Simulation summary

* La2CuGa4Al3 (C222), Ni substituting for Al (5-fold site), 1 in 9: DFT (r2SCAN) energy of substitution -0.77 eV
* tetragonal Ga₂Pd₉Ta (P4/mmm, #123), mercury dopant on a gallium site, substitution level 1/8: hybrid DFT (HSE06) (remark: doubtful: it includes the strain energy of another functional's geometry) energy of substitution 1.40 eV
* triclinic Ge₂SbTe₄ (P-1, #2), selenium dopant on a tellurium site (5-fold site), substitution level 1/20: hybrid DFT (HSE06) energy of substitution -0.13 eV
* tetragonal FeMnBaP₂ (I-4m2, #119), chlorine dopant on a phosphorus site, substitution level 1/10: DFT (r2SCAN) (remark: doubtful) energy of substitution 0.66 eV
* hexagonal Mg₉Si₅ (P6₃/m, #176), zinc dopant on a silicon site (site 2 of 3), substitution level 1/10: hybrid DFT (HSE06) energy of substitution 0.90 eV
* Sn3GeSi6 (Cm), P substituting for Si (site 3 of 6), 1 in 18: DFT (r2SCAN) energy of substitution 0.45 eV
* monoclinic arsenic triselenide (P2₁/c, #14), sulfur dopant on a selenium site (site 1 of 3), substitution level 1/24: rVV10 energy of substitution -0.28 eV
* hexagonal WSSe (P-6m2, #187), iodine dopant on a sulfur site, substitution level 1/8: rev-vdW-DF2 energy of substitution 2.30 eV